First-principles data

Within r2SCAN + Boltzmann transport with a constant mean free path, LaRh3Si2 (Imma, #74) (at the r2SCAN equilibrium geometry, lattice constants ordered c < a < b) (remark: not checked against measurements) is found to have a transverse orbital magnetoresistance Δρ/ρ (averaged over three axes, with field times mean free path at 100 T nm) of 1.7 %, a transverse orbital magnetoresistance Δρ/ρ (averaged over three axes, with field times mean free path at 1000 T nm) of 71 %, a longitudinal orbital magnetoresistance Δρ/ρ (averaged over three axes, with field times mean free path at 100 T nm) of 0.53 % and a longitudinal orbital magnetoresistance Δρ/ρ (averaged over three axes, with field times mean free path at 1000 T nm) of 11 %.
Within LAK + Boltzmann transport with a constant mean free path, Nb3S4 (P63/m) (r2SCAN structure) (remark: not checked against measurements) is found to have a transverse orbital magnetoresistance Δρ/ρ (averaged over three axes, with field times mean free path at 100 T nm) of 1.9 %, a transverse orbital magnetoresistance Δρ/ρ (averaged over three axes, with field times mean free path at 1000 T nm) of 77 %, a longitudinal orbital magnetoresistance Δρ/ρ (averaged over three axes, with field times mean free path at 100 T nm) of 0.99 % and a longitudinal orbital magnetoresistance Δρ/ρ (averaged over three axes, with field times mean free path at 1000 T nm) of 31 %.
Within LAK + Boltzmann transport with a constant mean free path, LaNiIn4 (Cmcm) (r2SCAN structure, axes a < c < b) (remark: not checked against measurements) is found to have a transverse orbital magnetoresistance Δρ/ρ (averaged over three axes, with field times mean free path at 100 T nm) of 2.9 %, a transverse orbital magnetoresistance Δρ/ρ (averaged over three axes, with field times mean free path at 1000 T nm) of 58 %, a longitudinal orbital magnetoresistance Δρ/ρ (averaged over three axes, with field times mean free path at 100 T nm) of 1.5 % and a longitudinal orbital magnetoresistance Δρ/ρ (averaged over three axes, with field times mean free path at 1000 T nm) of 21 %.
TiNiGe (Pnma) (r2SCAN structure, axes b < a < c) was studied in r2SCAN + Boltzmann transport with a constant mean free path (remark: not checked against measurements), where its transverse orbital magnetoresistance Δρ/ρ (averaged over three axes, with field times mean free path at 100 T nm) equals 3.1 %, its transverse orbital magnetoresistance Δρ/ρ (averaged over three axes, with field times mean free path at 1000 T nm) equals 120 %, its longitudinal orbital magnetoresistance Δρ/ρ (averaged over three axes, with field times mean free path at 100 T nm) equals 0.68 % and its longitudinal orbital magnetoresistance Δρ/ρ (averaged over three axes, with field times mean free path at 1000 T nm) equals 12 %.
YSn2 (Cmcm, #63) (at the r2SCAN equilibrium geometry, lattice constants ordered c < a < b) was studied in LAK + Boltzmann transport with a constant mean free path (remark: not checked against measurements), where its transverse orbital magnetoresistance Δρ/ρ (averaged over three axes, with field times mean free path at 100 T nm) equals 1.9 %, its transverse orbital magnetoresistance Δρ/ρ (averaged over three axes, with field times mean free path at 1000 T nm) equals 43 %, its longitudinal orbital magnetoresistance Δρ/ρ (averaged over three axes, with field times mean free path at 100 T nm) equals 1.1 % and its longitudinal orbital magnetoresistance Δρ/ρ (averaged over three axes, with field times mean free path at 1000 T nm) equals 21 %.
Within r2SCAN + Boltzmann transport with a constant mean free path, BaTaSe3 (P63/mmc, #194) (at the r2SCAN equilibrium geometry) (remark: not checked against measurements; without dispersion, so weakly bound layers or chains may lie too far apart) is found to have a transverse orbital magnetoresistance Δρ/ρ (averaged over three axes, with field times mean free path at 100 T nm) of 0.53 %, a transverse orbital magnetoresistance Δρ/ρ (averaged over three axes, with field times mean free path at 1000 T nm) of 26 %, a longitudinal orbital magnetoresistance Δρ/ρ (averaged over three axes, with field times mean free path at 100 T nm) of 0.096 % and a longitudinal orbital magnetoresistance Δρ/ρ (averaged over three axes, with field times mean free path at 1000 T nm) of 4.5 %.
Within PBEsol + Boltzmann transport with a constant mean free path, CaPdPb (Pnma) (r2SCAN structure, axes b < a < c) (remark: not checked against measurements) is found to have a transverse orbital magnetoresistance Δρ/ρ (averaged over three axes, with field times mean free path at 100 T nm) of 2.7 %, a transverse orbital magnetoresistance Δρ/ρ (averaged over three axes, with field times mean free path at 1000 T nm) of 50 %, a longitudinal orbital magnetoresistance Δρ/ρ (averaged over three axes, with field times mean free path at 100 T nm) of 1.0 % and a longitudinal orbital magnetoresistance Δρ/ρ (averaged over three axes, with field times mean free path at 1000 T nm) of 17 %.
Within r2SCAN + Boltzmann transport with a constant mean free path, Au2Ga (Cmc21, #36) (structure optimized with r2SCAN, axes chosen so that b > c > a) (remark: not checked against measurements) is found to have a transverse orbital magnetoresistance Δρ/ρ (averaged over three axes, with field times mean free path at 100 T nm) of 3.9 %, a transverse orbital magnetoresistance Δρ/ρ (averaged over three axes, with field times mean free path at 1000 T nm) of 97 %, a longitudinal orbital magnetoresistance Δρ/ρ (averaged over three axes, with field times mean free path at 100 T nm) of 2.0 % and a longitudinal orbital magnetoresistance Δρ/ρ (averaged over three axes, with field times mean free path at 1000 T nm) of 34 %.
Within LAK + Boltzmann transport with a constant mean free path, BaPtCd2 (Cmcm) (r2SCAN structure, axes a < c < b) (remark: not checked against measurements) is found to have a transverse orbital magnetoresistance Δρ/ρ (averaged over three axes, with field times mean free path at 100 T nm) of 3.1 %, a transverse orbital magnetoresistance Δρ/ρ (averaged over three axes, with field times mean free path at 1000 T nm) of 72 %, a longitudinal orbital magnetoresistance Δρ/ρ (averaged over three axes, with field times mean free path at 100 T nm) of 1.6 % and a longitudinal orbital magnetoresistance Δρ/ρ (averaged over three axes, with field times mean free path at 1000 T nm) of 24 %.
Within LAK + Boltzmann transport with a constant mean free path, IrCuB (Fdd2) (r2SCAN structure, axes c < a < b) (remark: not checked against measurements) is found to have a transverse orbital magnetoresistance Δρ/ρ (averaged over three axes, with field times mean free path at 100 T nm) of 2.6 %, a transverse orbital magnetoresistance Δρ/ρ (averaged over three axes, with field times mean free path at 1000 T nm) of 70 %, a longitudinal orbital magnetoresistance Δρ/ρ (averaged over three axes, with field times mean free path at 100 T nm) of 1.2 % and a longitudinal orbital magnetoresistance Δρ/ρ (averaged over three axes, with field times mean free path at 1000 T nm) of 22 %.
Within HSE06 + Boltzmann transport with a constant mean free path, CoSb2 (Pnnm) (r2SCAN structure, axes c < a < b) (remark: not checked against measurements) is found to have a transverse orbital magnetoresistance Δρ/ρ (averaged over three axes, with field times mean free path at 100 T nm) of 0.48 %, a transverse orbital magnetoresistance Δρ/ρ (averaged over three axes, with field times mean free path at 1000 T nm) of 25 %, a longitudinal orbital magnetoresistance Δρ/ρ (averaged over three axes, with field times mean free path at 100 T nm) of 0.16 % and a longitudinal orbital magnetoresistance Δρ/ρ (averaged over three axes, with field times mean free path at 1000 T nm) of 8.1 %.
Within PBEsol + Boltzmann transport with a constant mean free path, Y2Al (Pnma, #62) (geometry optimized at the r²SCAN level, axis convention b < a < c) (remark: not checked against measurements) is found to have a transverse orbital magnetoresistance Δρ/ρ (averaged over three axes, with field times mean free path at 100 T nm) of 2.0 %, a transverse orbital magnetoresistance Δρ/ρ (averaged over three axes, with field times mean free path at 1000 T nm) of 45 %, a longitudinal orbital magnetoresistance Δρ/ρ (averaged over three axes, with field times mean free path at 100 T nm) of 0.76 % and a longitudinal orbital magnetoresistance Δρ/ρ (averaged over three axes, with field times mean free path at 1000 T nm) of 11 %.